{"compound": "ordered LaBi2O4Br0.5Cl0.5", "space_group": "I4/mmm", "method": "r2SCAN", "effective mass of electrons [m₀]": 0.29}
{"compound": "ordered Mg0.75Hg0.25TiN2", "space_group": "P1", "method": "PBEsol", "effective mass of electrons [m₀]": 0.99}
{"compound": "ordered RbTa0.5Nb0.5O3", "space_group": "Imm2", "system": "+1.12% [010]/[100] shear strain", "method": "HSE06", "effective mass of electrons [m₀]": 0.56}
{"compound": "Pb3Zn4S7", "space_group": "Cm", "method": "PBEsol", "effective mass of electrons [m₀]": 0.70}
{"compound": "ordered BiSbS0.5Te2.5", "space_group": "R3m", "system": "+1% uniaxial deformation along [11-20]", "method": "LDA", "effective mass of electrons [m₀]": 0.20}
{"compound": "MgS (magnesium sulfide)", "space_group": "R3m", "method": "HSE06", "effective mass of electrons [m₀]": 0.27}
{"compound": "Cs2LiYI6", "space_group": "Fm-3m", "system": "+2% [110] uniaxial strain, lateral dimensions fixed", "method": "TASK", "remark": "doubtful", "effective mass of electrons [m₀]": 1.31}
{"compound": "Ga2STe2", "space_group": "Imm2", "system": "+0.75% biaxial strain parallel to (100)", "method": "TASK", "effective mass of electrons [m₀]": 0.35}
{"compound": "LiLa2FeO6", "space_group": "R-3", "system": "-1% biaxial strain parallel to (11-20)", "method": "r2SCAN+rVV10", "remark": "not the ground state; doubtful", "effective mass of electrons [m₀]": 1.43}
{"compound": "Ba2PbS3", "space_group": "P-3m1", "method": "r2SCAN", "effective mass of electrons [m₀]": 0.40}
{"compound": "ordered PbS0.2Se0.6Te0.2", "space_group": "I4mm", "method": "r2SCAN", "effective mass of electrons [m₀]": 0.41}
{"compound": "CdHfO3", "space_group": "R-3", "method": "PBEsol", "effective mass of electrons [m₀]": 0.40}